First-principles data

formula	space group	system	theory	remark	electron affinity (EA) [eV]	lab value
(110) Sn7GeO16 surface	Immm	terminated by 4 O over 4 Sn, from the bulk band edges	r²SCAN	-	6.62	-
(012) La3CuO6 surface	P2/m	terminated by O over O and LaO, from the bulk band edges	HSE	-	4.17	-
(001) BaBi2F8 surface	C2/m	terminated by BaF2 over F, from the bulk band edges	HSE	-	1.30	-
(10-11) Sr4PtO6 surface	R-3c	terminated by Sr over O, from the bulk band edges	r²SCAN	-	1.25	-
(010) SrCaZnAs2 surface	Cmc21	terminated by Sr over As, from the bulk band edges	HSE	-	1.58	-
(103) Sr2Cu3O4Cl2 surface	I4/mmm	terminated by O2Cl over Sr, from the bulk band edges	HSE	-	3.08	-
(101) BiIn2Te4 surface	P4/nnc	terminated by half a layer of Te over half a layer of In, half a layer of Te and Te, from the bulk band edges	HSE	-	4.12	-
CsP7	Pbcm	(100) surface, ending in P over 2 P, from the bulk band edges	r2SCAN+rVV10	-	2.89	-
(20-1) Ga2Se5 surface	C2/m	terminated by Se over Se and Ga, from the bulk band edges	HSE	-	3.91	-
(100) NbOI2 surface	C2	terminated by I over I and Nb2O2, from the bulk band edges	r2SCAN+rVV10	-	4.41	-
(001) Ag2Pd(SO4)2 surface	P-1	terminated by O over AgO, from the bulk band edges	HSE	-	4.20	-
(001) RbNdW2O8 surface	C2/c	terminated by O over O and O, from the bulk band edges	r²SCAN	4f levels left out	3.23	-
MnP4	Cc	(110) surface, ending in half a plane of P over P and P, from the bulk band edges	HSE	-	3.97	-
(10-1) Na2PdO3 surface	C2/m	terminated by O over Na2PdO, from the bulk band edges	HSE	-	3.01	-
(100) LaCuMgS3 surface	P21/m	terminated by S over Mg, from the bulk band edges	r²SCAN	-	4.42	-
CaV2O4	C2221	(001) surface, ending in CaO over O, from the bulk band edges	r2SCAN+U	-	1.43	-
(010) CsSbS2 surface	P21/c	terminated by S over Sb, from the bulk band edges	HSE	-	3.49	-
(001) Aurivillius-phase BaBi2Ta2O9 surface	I4/mmm	terminated by 2 O over Ta, from the bulk band edges	HSE	-	3.83	-
Ba2ScGaO5	Imma	(121) surface, ending in O over 2 Ba, from the bulk band edges	HSE	-	0.41	-
Mg3HgSe4	P-43m	(210) surface, ending in Hg (out of MgHg) over Se, half a plane of Mg and Se, from the bulk band edges	HSE	-	4.07	-
(11-2) Y5Ru2O12 surface	C2/m	terminated by O over RuO4, from the bulk band edges	HSE	-	4.12	-
K2NaAlP2	Ibam	(010) surface, ending in K over P, from the bulk band edges	HSE	-	-0.26	-
(100) B2 BaTe surface	-	terminated by half a layer of Te over Ba, from the bulk band edges	r2SCAN+rVV10	-	4.67	BaTe (cubic, Fm-3m): electron affinity = 1.43 eV (298 K)
(100) Ca3Mo2O7 surface	Cc	terminated by O over Ca, from the bulk band edges	HSE	-	1.29	-